Computed values

HSE06 on r²SCAN geometries predicts that an O atom (neighbours Zn at 1.90 Å (which has 3 O), Zn at 1.96 Å (4 O), In at 2.06 Å (3 O); 4.19 Å from the defect) at an O vacancy holding one H (charge 0; as H on metal; the missing O was bonded to 2 In and 1 Zn; nearest metals Zn at 1.7 Å, In at 2.3 Å, In at 2.4 Å, Ga at 3.2 Å and Ga at 3.7 Å) in amorphous InGaZnO4 of low density (4.75 g/cm³) (remark: not checked against measurements; a learned potential made the glass; this form is never the stable one in HSE06) has an isotropic hyperfine interaction constant of the ¹⁷O nucleus of -79.0 MHz, a principal ¹⁷O HFCC (smallest in magnitude) of -61.0 MHz, a ¹⁷O hyperfine coupling A_yy (intermediate-magnitude principal value) of -62.0 MHz and a ¹⁷O hyperfine principal value (largest in magnitude) of -115 MHz.